DFT-HSE06 predicts that a CaZrIr2(110) slab [P4/mmm, tetragonal] (9.1 Å thick) (remark: doubtful) has a N(E) within ~0.2 eV of E_F of 0.586 states/eV per atom.
DFT-HSE06 predicts that the (100) surface of CoPtNi2 [I4/mmm] (9.0 Å film) has a N(E) within ~0.2 eV of E_F of 0.278 states/eV per atom, a degree of spin polarisation around E_F of -15.82 % and a maximum spin magnetic moment on a single atom of 2.350 μB.
SCAN+rVV10 gives a W2Co(101) slab [I4/mcm, tetragonal] (9.2 Å thick) a N(E) within ~0.2 eV of E_F of 0.927 states/eV per atom.
DFT-PBEsol gives an Y6N5F(010) slab [C2/m, monoclinic] (15.5 Å thick) a N(E) within ~0.2 eV of E_F of 0.260 states/eV per atom.
DFT-PBEsol predicts that the (100) surface of Ti2PdSi2 [P4/mbm] (9.3 Å film) has a N(E) within ~0.2 eV of E_F of 0.845 states/eV per atom.
DFT-PBEsol predicts that a Zr4SnPN2(11-20) slab [P-6m2, hexagonal] (5.0 Å thick) has a N(E) within ~0.2 eV of E_F of 0.525 states/eV per atom.
DFT-HSE06 predicts that a (001) film of TaNb2 (about 10 Å thick, with Hf for the outermost Nb) (remark: doubtful) has a N(E) within ~0.2 eV of E_F of 1.053 states/eV per atom.
SCAN+rVV10 gives 4H-Ag [P63/mmc] a N(E) within ~0.2 eV of E_F of 0.268 states/eV per atom and a Fermi-surface average of v_F of 14.10 10⁵ m/s.
DFT-r2SCAN predicts that a Ba2AuCu(110) slab [Amm2, orthorhombic] (9.7 Å thick) has a N(E) within ~0.2 eV of E_F of 0.747 states/eV per atom.
DFT-PBEsol gives SrRhGa [P4/nmm, tetragonal] a N(E) within ~0.2 eV of E_F of 0.317 states/eV per atom, a Hill shear modulus of 28.58 GPa, a Young's modulus E in the Hill approximation of 69.67 GPa, a c11 of 108.1 GPa, a c12 of 37.95 GPa and a c13 of 22.01 GPa.
DFT-r2SCAN gives the (110) surface of wolframite-type FeMoO4 [P2/c] (7.1 Å film) (remark: doubtful) a N(E) within ~0.2 eV of E_F of 0.377 states/eV per atom, a degree of spin polarisation around E_F of -67.93 % and a maximum spin magnetic moment on a single atom of 3.849 μB.
DFT-HSE06 predicts that a MnCo3B2(110) slab [Fmm2, orthorhombic] (3.6 Å thick) has a N(E) within ~0.2 eV of E_F of 0.285 states/eV per atom, a degree of spin polarisation around E_F of 10.13 % and a maximum spin magnetic moment on a single atom of 4.013 μB.
DFT-PBEsol gives a ZrTi6Sb6(10-11) slab [P6/mmm, hexagonal] (12.9 Å thick) a N(E) within ~0.2 eV of E_F of 0.726 states/eV per atom.
DFT-r2SCAN gives a (101)-cut slab of GdCo2B2 (thickness t ≈ 10 Å) (remark: doubtful) a N(E) within ~0.2 eV of E_F of 0.407 states/eV per atom, a degree of spin polarisation around E_F of -1.77 % and a maximum spin magnetic moment on a single atom of 7.164 μB.
BEEF-vdW gives a Mg4Pd2GaAl(11-20) slab [P-6m2, hexagonal] (6.6 Å thick) a N(E) within ~0.2 eV of E_F of 0.433 states/eV per atom.
DFT-PBEsol gives a (100)-cut slab of ScAlGe (approximately 8 Å thick, indexed in the ordered unit cell, with Tl on the outermost Al sites) a N(E) within ~0.2 eV of E_F of 0.531 states/eV per atom.